{"formula": "Si0.2Hf0.8O2 on Ge", "xc": "dielectric-dependent PBE0", "remark": "a learned potential made the glass; this method failed its lab check", "theoretical gate dielectric bandgap [eV]": 6.598}
{"formula": "Pr0.9Ti0.1O0.94N0.4 on 4H-SiC", "xc": "dielectric-dependent PBE0", "remark": "a learned potential made the glass; 4f levels left out", "theoretical gate dielectric bandgap [eV]": 3.257}
{"formula": "Hf0.6Sc0.4O1.8 on single-layer MoTe2", "xc": "dielectric-dependent PBE0", "remark": "a learned potential made the glass; this method failed its lab check", "theoretical gate dielectric bandgap [eV]": 6.074}
{"formula": "amorphous Ge0.5Si0.5O1.22N0.52 on 4H-SiC", "xc": "dielectric-dependent PBE0", "remark": "a learned potential made the glass", "theoretical gate dielectric bandgap [eV]": 5.422}
{"formula": "amorphous Dy0.8Al0.2O1.09N0.27 on InGaAs2", "xc": "dielectric-dependent PBE0", "remark": "a learned potential made the glass; this method failed its lab check; 4f levels left out", "theoretical gate dielectric bandgap [eV]": 4.056}
{"formula": "amorphous Ta0.8Y0.2O2.3 on GaN", "xc": "dielectric-dependent PBE0", "remark": "a learned potential made the glass", "theoretical gate dielectric bandgap [eV]": 5.568}
{"formula": "Ga0.9Si0.1O1.13N0.28 on GaN", "xc": "dielectric-dependent PBE0", "remark": "a learned potential made the glass", "theoretical gate dielectric bandgap [eV]": 3.963}
{"formula": "Sc2Ti2O7 on Si", "xc": "dielectric-dependent PBE0", "remark": "a learned potential made the glass; this method failed its lab check", "theoretical gate dielectric bandgap [eV]": 5.088}
{"formula": "Mg2Y2O5 on GaN", "xc": "dielectric-dependent PBE0", "remark": "a learned potential made the glass", "theoretical gate dielectric bandgap [eV]": 5.671}
{"formula": "Ta2Zr2O9 on GaN", "xc": "dielectric-dependent PBE0", "remark": "a learned potential made the glass", "theoretical gate dielectric bandgap [eV]": 5.555}
{"formula": "In0.6Si0.4O1.7 on 4H-SiC", "xc": "dielectric-dependent PBE0", "remark": "a learned potential made the glass", "theoretical gate dielectric bandgap [eV]": 4.580}
{"formula": "Sr0.9Y0.1O1.05 on 4H-SiC", "xc": "dielectric-dependent PBE0", "remark": "a learned potential made the glass", "theoretical gate dielectric bandgap [eV]": 4.340}
{"formula": "amorphous Nb0.6Hf0.4O2.3 on InGaAs2", "xc": "dielectric-dependent PBE0", "remark": "a learned potential made the glass; this method failed its lab check", "theoretical gate dielectric bandgap [eV]": 5.210}
{"formula": "TaN0.65O1.52 on single-layer MoS2", "xc": "dielectric-dependent PBE0", "remark": "a learned potential made the glass; this method failed its lab check", "theoretical gate dielectric bandgap [eV]": 3.812}
{"formula": "Ti0.1Hf0.9O2 on single-layer MoS2", "xc": "dielectric-dependent PBE0", "remark": "a learned potential made the glass; this method failed its lab check", "theoretical gate dielectric bandgap [eV]": 5.824}
{"formula": "amorphous Ga0.9Ge0.1O1.55 on Si", "xc": "dielectric-dependent PBE0", "remark": "a learned potential made the glass; this method failed its lab check", "theoretical gate dielectric bandgap [eV]": 4.823}
{"formula": "Mg0.9Hf0.1O0.67N0.29 on GaN", "xc": "dielectric-dependent PBE0", "remark": "a learned potential made the glass", "theoretical gate dielectric bandgap [eV]": 3.643}
{"formula": "Ga2O3 on GaAs", "xc": "dielectric-dependent PBE0", "remark": "a learned potential made the glass; this method failed its lab check", "theoretical gate dielectric bandgap [eV]": 4.686}
{"formula": "AlN0.27O1.09 on Si3Ge", "xc": "dielectric-dependent PBE0", "remark": "a learned potential made the glass; this method failed its lab check", "theoretical gate dielectric bandgap [eV]": 5.922}
{"formula": "Al0.8Ga0.2O1.5 on 4H-SiC", "xc": "dielectric-dependent PBE0", "remark": "a learned potential made the glass", "theoretical gate dielectric bandgap [eV]": 6.601}
{"formula": "Nb0.9Hf0.1O2.1N0.23 on Si", "xc": "dielectric-dependent PBE0", "remark": "a learned potential made the glass; this method failed its lab check", "theoretical gate dielectric bandgap [eV]": 4.479}
{"formula": "Ga2O3 on GaP", "xc": "dielectric-dependent PBE0", "remark": "a learned potential made the glass; this method failed its lab check", "theoretical gate dielectric bandgap [eV]": 4.686}
{"formula": "Zr0.6Si0.4O1.71N0.19 on 4H-SiC", "xc": "dielectric-dependent PBE0", "remark": "a learned potential made the glass", "theoretical gate dielectric bandgap [eV]": 6.043}
{"formula": "Mg0.8Ta0.2O1.3 on SiGe3", "xc": "dielectric-dependent PBE0", "remark": "a learned potential made the glass; this method failed its lab check", "theoretical gate dielectric bandgap [eV]": 6.138}